DFT results

A Zn atom (neighbours O at 1.92, 2.03 and 2.24 Å; H at 1.67 Å; nearest metal Zn at 2.88 Å; 1.67 Å from the defect) at an O vacancy holding one H (charge -1; as H on metal; the missing O was bonded to 2 In and 2 Zn; nearest metals In at 1.5 Å, In at 2.1 Å, Zn at 2.5 Å, Zn at 2.6 Å and Ga at 3.9 Å) in InGaZnO4 (amorphous, low density, 5.24 g/cm³) was studied in LAK ΔSCF on r2SCAN geometries (remark: not checked against measurements; a learned potential made the glass; metals trap two of the electrons, and in HSE06 such forms are almost never as stable as charge +1; without the cell's charged background, about 0.2 eV higher per unit of positive charge), where its Zn 2p BE shift vs. mean Zn BE of the defect-free film equals 0.52 eV.